Simulation summary

According to HSE06, an adatom of Ni on free-standing monolayer 2H-WS2 (remark: a hybrid suits the metal reservoir poorly; not checked against measurements) has a neutral defect formation energy referenced to fcc Ni of 1.71 eV. At the r2SCAN+rVV10 level, Y substituting for S in free-standing monolayer 2H-MoS2 (remark: a lower bound, as the guest's own compounds aren't counted; not checked against measurements) shows an E_form (neutral, Mo-rich, hcp Y reservoir) of -0.15 eV and an E_form (neutral, S-rich, hcp Y reservoir) of 1.23 eV. At the HSE06 level, substitutional CH3 on the Se site in a freestanding 2H-WSe2 monolayer (remark: the same atoms are lower as another defect; a lower bound, as the guest's own compounds aren't counted; not checked against measurements) shows a formation energy of the neutral defect under W-rich conditions, with C from graphite and H from H2 gas of 2.19 eV and a formation energy of the neutral defect under Se-rich conditions, with C from graphite and H from H2 gas of 3.16 eV.